PBE0-D3(BJ) run on gas-phase reaction Sr(allyl)2 → Sr(allyl) + allyl finished: shortest Sr-C distance to the leaving ligand in the reactant = 2.699 Å, longest Sr-C distance to the leaving ligand in the reactant = 2.724 Å, total Wiberg-Mayer bond order to the leaving ligand = 0.38, Bader charge on the leaving ligand in the reactant = -0.77 e, electronic dissociation energy to unrelaxed fragments = 253 kJ/mol